| Formula | Space group | Case | Method | Remark | Result |
|---|---|---|---|---|---|
| vanadium tin selenide (VSn2Se6) | R-3 | freestanding sheet, layer number N = 1 | rVV10 | not the ground state; doubtful | DOS near EF (about ±0.2 eV) 0.563 states/eV per atom |
| Au2In | I4/mmm | Cu substituting for Au, 1 in 18 | PBEsol | - | DOS near EF (about ±0.4 eV) 0.329 states/eV per atom |
| Ir2Rh9Pt intermetallic | P4/mmm | neutral H at an interstitial site, 48-atom supercell, referenced to the pure elements | r2SCAN | - | defect formation enthalpy ΔHf 0.31 eV |
| Sn6SiO8 | I-4m2 | - | MGGAC | - | calculated maximum gap around the Fermi energy 1.704 eV; calculated energy separation between the highest filled and lowest empty states 1.704 eV |